Calculated properties

| Formula | Symmetry | System | Theory | Remark | Result |
|---|---|---|---|---|---|
| Sc2SiTe | R-3m | - | DFT (r2SCAN) | - | net magnetization 0.00 Bohr magnetons per atom |
| La2SmSi2 | P4/mbm | - | r2SCAN+rVV10 | - | shear modulus of elasticity 42 GPa; E 105 GPa |
| Cd3BeS4 | I-42m | temperature: 300 | hybrid DFT (HSE06) | - | lattice part of the thermal conductivity parallel to c at 300 K (Boltzmann transport theory, HSE06 hybrid DFT) 6.99 W/m-K |
| NaPt2Se3 | P63mc | - | DFT (r2SCAN) | - | shear modulus of elasticity 17 GPa; E 44 GPa |
| V5Ru2Os | I4/mmm | (314) surface | r2SCAN+rVV10 | - | work function φ 4.23 eV |
| ordered PdIn0.5Al0.5 | Fm-3m | - | DFT (r2SCAN) | - | polarization contrast in reflectance at 555 nm 0 points |
| Co7Ir(331) surface | Fm-3m | - | DFT (r2SCAN) | - | surface energy γ 2.58 J/m² |
| SrIrIn4 | Pmma | - | the bands' velocities (r2SCAN, with PBEsol's spin-orbit correction) | - | Drude plasma frequency from r2SCAN, SOC-corrected where applicable 3.17 eV |
| Zr5Au3 | P4/mmm | - | DFT (r2SCAN) | - | calculated VBM–CBM gap 0.00 eV |
| Mg2GaCr3S8 | R-3m | temperature: 300, mass of: Ga, mass: 27.0 | Boltzmann equation in r2SCAN, with Ga's mass set to 27 | without scattering by spins | directionally averaged κ_L at 300 K from the r2SCAN phonon BTE with one element's mass altered 14.43 W/m-K; largest principal value of the r2SCAN BTE lattice thermal conductivity tensor at 300 K with the mass of one element artificially altered 15.21 W/m-K; κ_lat along the lowest-conductivity axis (T = 300 K, BTE, r²SCAN, mass of one atomic species changed) 12.88 W/m-K; lattice thermal conductivity anisotropy κ_max/κ_min at 300 K with one element's mass changed (BTE, r2SCAN) 1.18; isotopically pure average lattice thermal conductivity at 300 K (r2SCAN, BTE, one element's mass changed) 14.62 W/m-K; lattice thermal conductivity along the a axis at 300 K from the Boltzmann transport equation in r2SCAN with the atomic mass of one element changed 15.21 W/m-K |
| LaMoO4(011) surface | P21/c | - | DFT (r2SCAN) | - | surface energy γ 0.49 J/m² |
| Sc4GeSe3 | C2/m | - | DFT (r2SCAN) | - | hyperbolic bandwidth 0.00 eV; metric chroma (C*) 6; CIE L* 66; a* (CIE 1976 L*a*b*) -5; CIELAB b* 3; smallest principal plasma frequency ħω_p 3.89 eV |
| BaSi(010) surface | Cmcm | - | r2SCAN+rVV10 | - | surface energy γ 0.40 J/m² |
| schafarzikite-type MnSb2O4 | - | - | Boltzmann equation in the hybrid HSE06 | - | coherence (tunnelling) conductivity normalised to total κ_L at 300 K (HSE06 + BTE) 15.28 %; average phonon linewidth-to-frequency ratio at 300 K from the Boltzmann transport equation with HSE06 2.73 % |
| WPd12 | Im-3 | - | DFT (r2SCAN) | - | bulk modulus K 175 GPa |
| CClF3(100) surface | Cmc21 | - | r2SCAN+rVV10 | - | surface energy γ 0.08 J/m² |
| Cd2Si2As3P | C2 | - | DFT (r2SCAN) | - | cell volume per atom 23.2 Å³/atom |
| delafossite CuGaO2 | R-3m | - | Boltzmann equation in r2SCAN+U | - | relative contribution of phonon coherences to the lattice thermal conductivity at 300 K (BTE, r2SCAN+U) 1.00 %; lattice thermal conductivity anisotropy κ_max/κ_min at 300 K (r2SCAN+U, BTE) 1.70; lowest directional κ_L at 300 K (r2SCAN+U, phonon BTE) 23.45 W/m-K; mean phonon Γ/ω at 300 K (r2SCAN+U BTE) 1.90 %; average lattice thermal conductivity at 300 K (r2SCAN+U) 28.96 W/m-K |
| D023-ZrGa3 | I4/mmm | (114) surface | DFT (LDA) | - | surface energy γ 1.37 J/m² |
| SrSn3Se4 | R-3m | - | optB86b-vdW | - | cell volume per atom 28.3 Å³/atom |
| Sc2OsPt | Fm-3m | (311) surface | r2SCAN+rVV10 | - | surface energy γ 2.56 J/m² |
| Ba2ScO4 | I4/mmm | - | DFT (r2SCAN) | the magnetic order is undecided | maximum atomic magnetic moment μ_max 0.29 μ_B; saturation magnetization 0.10 T; Fermi-level spin polarization magnitude 100 %; magnetic energy difference ΔE = E_other − E_FM (lowest-energy other order) 5 meV per magnetic atom |
| YAu3Ga2 | Pnma | - | Meep, on r2SCAN | - | polarization extinction ratio (PER) of the wire grid at 365 nm 28.7 dB; WGP transmittance at 365 nm 68 % |
| LaAgF4 | P4/mmm | - | G0W0 with spin-orbit coupling | - | calculated VBM–CBM gap 6.16 eV |